Simulation summary

Within r²SCAN, H interstitial close to the Ge(001)/HfO2 interface (0.2 Å into the Ge from interface 1, the upper (001) face of Ge against HfO2, bonded to 1 O at charge +1, bonded to 1 O at charge -1, Fermi level at the VBM of Ge, against H2 molecules) (remark: one site in one model; includes a wider rearrangement of the stack; not checked against measurements) is found to have a formation energy (charge +1) of -1.62 eV.